According to r2SCAN, TaCu (Pm-3m, cubic) has a reflectance (589 nm) of 51.66 %, a real part of the complex refractive index at 589 nm of 3.143, an absorption index k at 589 nm of 2.974, a real part of the complex refractive index at 193 nm of 1.635 and an absorption index k at 193 nm of 2.318.